Compound & Symmetry & Theory & Remark & Area-normalised bulk conductance in the ballistic limit ([1$\bar{1}$00] direction, 300 K) [×10¹⁵ S/m²] \\
\hline
tantalum nitride Ta$_2$N & P$\bar{3}$m1, trigonal & RPBE on rescaled r²SCAN geometries & not checked against measurements & 0.682 \\